Computed values

bixbyite In2O3 (Ia-3), Mo on In's site, charge +1, spin 1, on the In site with 6 O at a mean 2.19 Å, about C2 symmetry, nucleus: In with 6 O at 2.17 to 2.26 Å, 3.82 Å from the atom with the most spin, mean of 2 alike | PBEsol on HSE06 geometries | quadrupole coupling eQVzz/h of ¹¹⁵In: 153 MHz | net spin on the atom (in its Voronoi cell): 0.006 electrons